Compound & Space group & Case & Functional & Work function [eV] \\
\hline
LaSc2In3 intermetallic & P4/mmm, No. 123 & (101)-oriented surface, 10.3 Å film & DFT-HSE06 & 3.48 \\